Simulation summary

We ran DFT (r2SCAN) on Hf4AlC2Se in P-6m2 (remark: metallic, and in good metals electrons carry most of the heat) and found that its κel at 300 K from the Wiedemann–Franz relation is 42 W/(m·K), its B/G is 1.29, its speed of longitudinal sound waves is 5.39 km s⁻¹, its transverse sound velocity is 3.33 km s⁻¹, its mean sound speed is 3.67 km s⁻¹, its Debye characteristic temperature is 432 K and its κ_min is 1.0 W/(m·K).
We ran DFT (r2SCAN) on hexagonal Ti₃InN₂ in P6₃/mmc, hexagonal (remark: metallic, and in good metals electrons carry most of the heat) and found that its κel at 300 K from the Wiedemann–Franz relation is 8.8 W/(m·K), its B/G is 1.50, its speed of longitudinal sound waves is 7.35 km s⁻¹, its transverse sound velocity is 4.36 km s⁻¹, its mean sound speed is 4.83 km s⁻¹, its Debye characteristic temperature is 617 K and its κ_min is 1.6 W/(m·K).